WC gives YGa3Al2 in P-3m1 a mean density of states in a window of roughly ±0.2 eV centred on EF of 0.208 states/eV per atom.